DFT results

Compound & Symmetry & Method & Result \\
\hline
orthorhombic Zr6NbZn5 & Immm & DFT (r2SCAN) & mean interband ε″ (800–2500 nm) 32 \\
cubic Ba6Sr2RhAu & Fm-3m & DFT (r2SCAN) & ΔHf -0.3 eV/atom \\
tetragonal Ta3Pd7Au2 & I4/mmm & DFT (r2SCAN) & average Bader volume of Ta 13.1 Å^3; average Bader volume of Pd 15.9 Å^3; average Bader volume of Au 18.2 Å^3 \\
orthorhombic HoRuB2 & Pnma & DFT (r2SCAN) & Ho 5d electron count per atom (filled states) 2.1; Ho 5d-band center vs. EF (occupied states) -2.89 eV; Ru 4d electron count per atom (filled states) 7.1; Ru 4d-band center vs. EF (occupied states) -2.83 eV; B 2p electron count per atom (filled states) 2.5; B 2p-band center vs. EF (occupied states) -3.96 eV \\
tetragonal calcium chromate & I4_1/amd & GW (G₀W₀@r²SCAN) & theoretical Eg (direct) 4.74 eV; quasiparticle weight at the valence band maximum 0.74; quasiparticle renormalization factor Z at the CBM 0.75 \\
monoclinic ScZrSn2 & P2/c & DFT (r2SCAN) & DOS(EF) 0.30 per eV per atom \\
tetragonal Th2Ga & I4/mcm & DFT (r2SCAN) & worst-axis ρ0λ 16.4 ×10⁻¹⁶ Ω m² \\
La2RuIr3As4 & P-4m2 & DFT (r2SCAN) & shortest Ir–As bond length 2.46 Å; shortest Ru–As bond length 2.53 Å; shortest La–As bond length 3.24 Å \\